First-principles data

## AlGaN2 (Pmn2_1), +1.6% biaxial strain in the (001) plane
SevenNet-0+D3(BJ) (machine-learned potential) results
strain energy per atom: 6.992 meV/atom
average in-plane stress (σxx + σyy)/2 (tensile > 0): 6.263 GPa

## Si2Sn (I-4m2), -0.75% biaxial strain in the (001) plane
DFT (PBEsol) results
strain energy per atom: 1.051 meV/atom
average in-plane stress (σxx + σyy)/2 (tensile > 0): -0.919 GPa

## InGa3As3Sb (Amm2), +4.5% shear strain between [010] and [100]
SevenNet-0 (machine-learned potential) results
strain energy per atom: 2.573 meV/atom
shear component of the stress tensor: 0.682 GPa

## NbO5Ta (Pmc2_1), -4.5% uniaxial strain along [100]
DFT (PBEsol) results
remark: doubtful
strain energy per atom: 24.69 meV/atom